1. monoclinic ZrO2, nearest-neighbor Nb_Zr–Si_Zr pair, charge 0, spin 1/2, about C1 symmetry, nucleus: Zr with 7 O at 2.03 to 2.31 Å, 3.94 Å from the atom with the most spin: DD-PBE0 on HSE06 geometries (remark: hardly checked against measurements for such a metal; the isotropic part is numerically unsure by about 3 MHz; the isotropic part lacks core polarization) isotropic ⁹¹Zr hyperfine coupling a -5.98 MHz
2. ordered Hf0.5Zr0.5O2 (Pc), nearest-neighbor Sr_Hf–Y_Hf pair, polar orthorhombic phase, Hf and Zr in alternate (001) planes, charge 0, spin 1/2, about C1 symmetry, nucleus: Zr with 7 O at 2.06 to 2.23 Å, 2.13 Å from the atom with the most spin: PBEsol on HSE06 geometries (remark: a lower, rearranged state exists; the isotropic part is numerically unsure by about 3 MHz; the isotropic part lacks core polarization) isotropic ⁹¹Zr hyperfine coupling a 9.81 MHz